Computed values

ordered In0.25Al0.75As (P-43m), Ir_{Al} defect, chemically ordered alloy by HSE06 hybrid DFT → nearest-neighbor Ir-As distance (charge state +2) 2.37 angstrom, Ir off-site displacement, q = +2 0.01 angstrom, nearest-neighbor Ir-As distance (charge state +1) 2.40 angstrom, Ir off-site displacement, q = +1 0.02 angstrom, nearest-neighbor Ir-As distance (charge state 0) 2.40 angstrom, Ir off-site displacement, q = 0 0.11 angstrom